[r²SCAN molecular dynamics] bare W(100), one impact of a neutral 25 eV He atom, incident along the normal, on a line that passes 1.19 Å from W at the top and 1.11 Å from W 1.5 Å below the top, slab at 0 K, depths below the host's highest atom, negative above it (remark: one trajectory, not a mean): kinetic energy carried by the projectile 0.4 fs into the trajectory = 24.96 eV, kinetic energy carried by the projectile 2.2 fs into the trajectory = 24.86 eV, kinetic energy carried by the projectile 4.1 fs into the trajectory = 24.61 eV, kinetic energy carried by the projectile 6 fs into the trajectory = 23.89 eV, kinetic energy carried by the projectile 8 fs into the trajectory = 20.25 eV, kinetic energy carried by the projectile 10.2 fs into the trajectory = 18.08 eV